Hf (space group P6$_3$/mmc), F$_\text{i}$ migration, at the highest saddle for diffusion in three dimensions, F next to 3 Hf | r²SCAN | Bader charge of F -0.88 e | Bader volume of F 9.5 Å³
an extra F atom in amorphous Ta4N, in one cell, at the highest saddle of the easiest endless path, with nearby atoms Ta 2.15, Ta 2.17, Ta 2.23, Ta 2.30 Å away | r²SCAN (remark: a learned potential made the glass) | Bader charge of F -0.87 e | rough partial volume of F 9.3 Å³ | largest displacement of a host atom (one of Ta) 0.53 Å